{"compound": "tetragonal Nb5CoZn4", "space_group": "P4/mmm, No. 123", "system": "same cell size and shape as Hf5CoZn4", "method": "r²SCAN", "electronic density of states near the Fermi level (within about 0.2 eV) [states/eV per atom]": 0.805, "DOS spin polarization near EF [%]": 3.31, "elastic constant C11 [GPa]": 70.29, "elastic constant C12 [GPa]": 115.8, "elastic constant C13 [GPa]": 136.0, "elastic constant C33 [GPa]": 52.20}
{"compound": "trigonal Hf3SSeTe4", "space_group": "P3m1, No. 156", "system": "P = 8 GPa", "method": "HSE06+D3(BJ)", "electronic density of states near the Fermi level (within about 0.2 eV) [states/eV per atom]": 0.177}
{"compound": "hexagonal FeB2", "space_group": "P6/mmm, No. 191", "method": "LDA", "electronic density of states near the Fermi level (within about 0.2 eV) [states/eV per atom]": 0.710, "average vF [10⁵ m/s]": 3.180, "DOS spin polarization near EF [%]": -33.62, "maximum local spin moment [μ_B]": 0.472}
{"compound": "HfMoS2Te2", "space_group": "P3m1", "method": "HSE03", "remark": "doubtful: the average over energy may be far from the value at the Fermi level itself, and can even change the other way", "electronic density of states near the Fermi level (within about 0.2 eV) [states/eV per atom]": 0.289}
{"compound": "VCu", "space_group": "P4/mmm", "system": "on the lattice of VRh", "method": "SCAN", "electronic density of states near the Fermi level (within about 0.2 eV) [states/eV per atom]": 1.266, "average vF [10⁵ m/s]": 3.037}
{"compound": "trigonal Co4Pt3Ni3", "space_group": "P3m1, No. 156", "method": "r²SCAN", "electronic density of states near the Fermi level (within about 0.2 eV) [states/eV per atom]": 0.979, "DOS spin polarization near EF [%]": -68.74, "maximum local spin moment [μ_B]": 2.140}
{"compound": "HfTaV2C4", "space_group": "C2/m", "system": "+1.5% uniaxial strain along [100]", "method": "r²SCAN", "remark": "doubtful: the average over energy may be far from the value at the Fermi level itself, and can even change the other way", "electronic density of states near the Fermi level (within about 0.2 eV) [states/eV per atom]": 0.418}
{"compound": "ZrSi", "space_group": "Cmmm", "method": "PBEsol", "electronic density of states near the Fermi level (within about 0.2 eV) [states/eV per atom]": 0.471, "average vF [10⁵ m/s]": 4.751}
{"compound": "triclinic MnSe5F", "space_group": "P1, No. 1", "method": "rev-vdW-DF2", "electronic density of states near the Fermi level (within about 0.2 eV) [states/eV per atom]": 0.242, "DOS spin polarization near EF [%]": 30.07, "maximum local spin moment [μ_B]": 4.197}
{"compound": "NiRhAl4", "space_group": "Cmmm", "method": "r²SCAN", "electronic density of states near the Fermi level (within about 0.2 eV) [states/eV per atom]": 0.224}
{"compound": "rhombohedral SnPbAs2", "space_group": "R3m, No. 160", "system": "[11-20], [1-100] shear strain component = +1.2%", "method": "rVV10", "electronic density of states near the Fermi level (within about 0.2 eV) [states/eV per atom]": 0.551, "average vF [10⁵ m/s]": 6.737, "elastic strain energy [meV atom⁻¹]": 0.280, "shear stress component [GPa]": 0.266}
{"compound": "orthorhombic Pd4NiAgSn2", "space_group": "Pmmm, No. 47", "method": "r²SCAN", "electronic density of states near the Fermi level (within about 0.2 eV) [states/eV per atom]": 0.439}